Simulation summary

Calculations on CuGeAl2Se5 (space group No. 156) with LDA yield a ΔH_f of -0.53 eV/atom.

Calculations on VNb5N6 (space group No. 187) ((11-20) biaxial strain, ε = +1%) with PBE yield a strain perpendicular to the (11-20) plane of -0.642 %.

Calculations on BaAl2ZrO6 (space group No. 121) with PBEsol yield a volume per atom of 10.6 Å^3/atom.

Calculations on HgZnSe2 (space group No. 156) with RPBE (remark: without LO-TO splitting) yield a top zone-centre optical mode of 182 cm^-1.